First-principles data

amorphous indium-gallium oxide (1:1 In:Ga), O atom (neighbours Ga at 1.83 Å (which has 4 O), Ga at 1.92 Å (4 O), In at 2.12 Å (5 O); 3.94 Å from the defect) at an O vacancy (charge +2; the missing O was bonded to 1 In and 2 Ga; nearest metals Ga at 1.7 Å, Ga at 1.8 Å, In at 2.1 Å, Ga at 3.0 Å and Ga at 3.2 Å) by HSE06 on r2SCAN geometries (remark: such values missed their lab check; a learned potential made the glass) -> quadrupole coupling C_Q of ¹⁷O 5.73 MHz, field-gradient asymmetry η 0.38
one Ni atom on free-standing monolayer h-BN with a four-atom hole (one N and its three neighbours) by rev-vdW-DF2 on r2SCAN+rVV10 geometries (remark: not checked against measurements; leaving the opening costs more) -> barrier to pass through the sheet from where it lands 0.04 eV
amorphous SiO2 with 1.4 free OH per nm², one impact of a neutral 15 eV Ar atom, incident along the normal, aimed at a point 0.1 Å from the middle of the widest gap between the top atoms, on a line that passes 0.78 Å from O 3.4 Å below the top and 1.48 Å from Si 3.7 Å below the top, slab at 0 K by r2SCAN molecular dynamics (remark: the total energy wasn't well conserved; one trajectory, not a mean; a learned potential made the glass) -> kinetic energy of the atoms that stay (at the run's end, after 312 fs) 4.47 eV, gain in potential energy (at the run's end, after 312 fs) 4.32 eV, energy carried off by the damping that stands for the surrounding solid (at the run's end, after 312 fs) 4.72 eV
reaction GeFBr2(g) + e⁻ → GeFBr⁺(g) + Br⁻(g) + e⁻ by PBE0-D3(BJ)//ωB97X-D3(BJ) (remark: not checked against measurements) -> thermochemical threshold energy at 0 K 8.46 eV
a free-standing (100) film of 6 cation layers cut from non-polar orthorhombic (Pbcn) HfO2, indexed on a 4.9 × 5.7 × 5.2 Å cell, with 2 H2O taken up on each face per 30 Å² cell by HSE06 on r2SCAN+rVV10 geometries (remark: the same calculation in r2SCAN+rVV10 missed its lab check) -> surface energy (mean of both faces, relative to the crystal and free H2O at 0 K) 0.0 J/m2, energy change from the bare film (per H2O taken up, negative if favorable) -1.808 eV
adsorbate-free Cu(111) surface, ordered monolayer of the phosphonic acid C6H7O3P (R-PO(OH)2 → RPO3* + H2, R = phenyl) by BEEF-vdW on rev-vdW-DF2 geometries (remark: this kind of calculation missed its lab check; at one density or more, includes a rearrangement of the surface; at one density or more, without spin, though the layer may be magnetic) -> packing density with the lowest energy per molecule (out of 3.64, 4.55 and 5.21) 4.55 molecules/nm²
Al(C2H5)Br2 on Al-terminated gamma-TiAl(110) by detailed balance with unit sticking on r2SCAN+rVV10//rev-vdW-DF2 (remark: the same calculation in rev-vdW-DF2 missed its lab check on binding energies; the slab's lower magnetic state isn't used) -> log10 of the desorption rate constant in s⁻¹ (200 °C) -2.8, log10 of the desorption rate constant in s⁻¹ (300 °C) 0.7, log10 of the desorption rate constant in s⁻¹ (400 °C) 3.2
Ru(0001) (clean surface), reaction HfCp(NMe2)3 → Hf(C5H5)(NMe2)2* + NMe2* (HfCp(NMe2)3 = (cyclopentadienyl)tris(dimethylamido)hafnium) at a full inhibitor layer of methanesulfonic acid (bound by MeSO3H → CH3SO3* + ½ H2; 5.7 per nm²), less one molecule per cell,, in-plane cell area 1.57 nm², pressure of the gas 10 Pa by transition-state theory on optB88-vdW//r2SCAN+rVV10 (remark: not checked against measurements; a structure isn't fully relaxed; from a constrained structure, not a true saddle; the final products' energy is unknown; the inhibitors move aside, over an unknown barrier; with estimated vibrations) -> log10 of the net rate per site in s⁻¹, ignoring competing reactions (150 °C) -39.4, log10 of the net rate per site in s⁻¹, ignoring competing reactions (250 °C) -33.2, log10 of the net rate per site in s⁻¹, ignoring competing reactions (350 °C) -29.0
W(110) (clean surface), (cyclopentadienyl)tris(dimethylamido)hafnium adsorbed on a full inhibitor layer of acetylacetone (enol) (bound by Hacac → C5H7O2* + ½ H2; 2.7 per nm²), less one molecule per cell,, 1.48 nm² supercell by rev-vdW-DF2//r2SCAN+rVV10 (remark: not checked against measurements) -> molecular adsorption energy (negative if bound) -1.84 eV
germanium, W_Ge, defect conc. 1E20/cm³, zero charge, 2 unpaired e⁻ by HSE06 (partly with r2SCAN force constants) + T-matrix and Boltzmann transport (remark: the same calculation in r2SCAN missed its lab check; leaves out scattering by the defect's spin or reorientation; from a small supercell, whose images affect the defect strongly) -> mean phonon-defect scattering rate (0.5 THz) 0.064 ns⁻¹, mean phonon-defect scattering rate (1 THz) 1.4 ns⁻¹, mean phonon-defect scattering rate (1.5 THz) 17 ns⁻¹, mean phonon-defect scattering rate (2 THz) 140 ns⁻¹, mean phonon-defect scattering rate (3 THz) 65 ns⁻¹, mean phonon-defect scattering rate (4 THz) 18 ns⁻¹
interstitial Zn impurity in carbon-doped silicon oxide (SiCOH) with 2 CH3 per 3 Si, in the 0 charge state, mean over the most stable site of each cell by HSE06 on r2SCAN geometries (remark: not checked against measurements; the glass is a bond-switching model) -> solution energy (against a free Zn atom) 0.14 eV
reaction Rh(CH2CHCHCH2)(Cp)* → Rh(CH2CHCHCH2)* + (Cp)* on Rh(211) by r2SCAN+rVV10//rev-vdW-DF2 (remark: this method puts whole depositions too far uphill; the slab's lower magnetic state isn't used) -> reaction energy (each species adsorbed separately) -1.19 eV
nickel monosilicide [Pnma, No. 62], self-supporting film (orientation (010), thickness 0.67 nm), 4 atomic layers thick, [001] transport direction, T = 300 K by RPBE on rescaled r2SCAN geometries (remark: not checked against measurements) -> ballistic conductance per width 3.99 G₀/nm, ballistic conductance per cross-sectional area 0.456 ×10¹⁵ S/m², ratio to the bulk's ballistic conductance per area 0.931, ratio to the bulk's conductivity (at the same constant relaxation time) 0.583
N2H4 adsorbed on the bare (110) facet of Mo, undissociated, 0.89 molecules/nm² by rev-vdW-DF2 -> shortest bond from adsorbate N to surface Mo 2.29 Å
fcc Ir(111) / D023 Al3Zr(114) junction, stack order bottom → top, 28:3 coincidence-lattice match, strained by at most 1.4%, twist angle 13° between consecutive crystals' close-packed rows by LAK + Landauer transport (remark: the same calculation in r2SCAN missed its lab check on sharp joins of pure metals; an idealized interface) -> specific resistance 1.98 fΩ m², mean electron reflection probability (incident from the lower Ir) 85.0 %, mean electron reflection probability (incident from the upper Al3Zr) 26.4 %, Landauer conductance per area 0.2806 ×10¹⁵ S/m²
amorphous InGaZnO4 with a low mass density of 4.75 g cm⁻³, Zn atom (neighbours O at 1.84, 1.87 and 1.94 Å; nearest metal Ga at 2.71 Å; 2.36 Å from the defect) at an O vacancy (charge +2; the missing O was bonded to 1 In, 1 Ga and 1 Zn; nearest metals In at 2.3 Å, Zn at 2.4 Å, Ga at 2.7 Å, Zn at 2.9 Å and Zn at 3.5 Å) by LAK ΔSCF on r2SCAN geometries (remark: not checked against measurements; a learned potential made the glass; includes a lasting rearrangement of the glass; without the cell's charged background, about 0.2 eV higher per unit of positive charge) -> core-level Zn 2p binding-energy shift (relative to its element's mean in the defect-free film) 0.64 eV
amorphous 1:2:1 indium-gallium-zinc oxide, O vacancy (charge +1; the missing O was bonded to 3 Ga; nearest metals Ga at 1.8 Å, Ga at 1.8 Å, Ga at 2.4 Å, Ga at 3.3 Å and Zn at 3.4 Å) by r2SCAN (remark: not checked against measurements; a learned potential made the glass; this form is never the stable one in HSE06) -> standard deviation of the whole ESR pattern from In, Ga and H hyperfine splittings 51.1 mT, standard deviation of the whole ESR pattern from In, Ga and H hyperfine splittings (without the nucleus that adds most) 19.8 mT, participation ratio of the spin (as a share of a cell of about 170 atoms) 0.046
reaction of adsorbed NH3 with adsorbed O to form adsorbed NH2 and adsorbed OH on the Al-terminated (110) facet of Al3Ti by harmonic transition-state theory on r2SCAN+rVV10//rev-vdW-DF2 (remark: the same calculation in rev-vdW-DF2 missed its lab check on barriers; the barrier may be too low, as DFT didn't follow the whole path) -> log10 of the forward rate constant in s⁻¹ (200 °C, per site at unit coverages) 0.2, log10 of the forward rate constant in s⁻¹ (300 °C, per site at unit coverages) 2.1, log10 of the forward rate constant in s⁻¹ (400 °C, per site at unit coverages) 3.5, log10 of the backward rate constant in s⁻¹ (300 °C, per site at unit coverages) 5.6
amorphous In-Ga-Zn oxide (In:Ga:Zn = 1:3:2), O atom (bonded to 2 Ga and 1 Zn; 2.34 Å from the defect) at an O vacancy (charge +2; the missing O was bonded to 3 Ga; nearest metals Ga at 2.3 Å, Ga at 2.6 Å, Ga at 2.8 Å, Ga at 2.8 Å and Zn at 2.9 Å) by r2SCAN (remark: not checked against measurements; a learned potential made the glass; without the cell's charged background, about 0.2 eV higher per unit of positive charge; with the core hole its sign may differ) -> initial-state O 1s binding-energy shift (relative to its element's mean in the defect-free film) -0.05 eV, initial-state O 1s binding-energy shift (relative to the same atom without the defect) 0.17 eV
Pb-doped rutile TiO2 with 1 Pb replacing Ti and 1 O vacancy per 16 formula units, lowest-energy config. found, zero-stress cell, s.g. Cm, ideal-rutile axes a ≤ b, monodomain, const. strain, 0 K by PBEsol (remark: the same calculation in r2SCAN+rVV10 missed its lab check; the rutile cell is partly reconstructed; the rutile cell can't hold a distortion that may lower it; the cell is polar, so this may be a frozen ferroelectric's response; undoped rutile TiO2 comes out much too soft) -> mean static permittivity 139, static permittivity along a 98.5, static permittivity along b 98.5, static permittivity along c 221
gaseous In(iPr)Cl2 by PBE0-D3(BJ) -> In-C distance (centre to ligand) 2.164 Å, In-Cl distance (centre to ligand) 2.333 Å, intrinsic atomic orbital charge on the central In 0.95 e, Bader charge on the central In 1.41 e
originally adsorbate-free bixbyite In2O3(111) following oxygen-to-fluorine exchange (3.4 O removed per nm², 2 F added per O removed), 1.78 nm² surface cell by HSE06//r2SCAN+rVV10 (remark: a rebuilt layer, which a real surface needn't reach) -> highest occupied level of the slab (relative to vacuum) -7.83 eV, lowest unoccupied level of the slab (relative to vacuum) -5.40 eV
gaseous HOSiH2OSiH2OSiH2F by ωB97X-D3(BJ) -> dipole moment 1.22 D
InP(110)-supported Cu_5 cluster (bare support), most stable 3D or vertical isomer by r2SCAN+rVV10 (remark: may include a change of the surface itself; an atom lies within the surface) -> shortest Cu-Cu distance within the cluster 2.29 Å, shortest distance to a surface P atom 2.19 Å, net Bader charge on the cluster 0.47 e, net Hirshfeld spin moment on the cluster 0.0 μB, adhesion energy against the free cluster frozen in this shape (positive if bound) 9.45 eV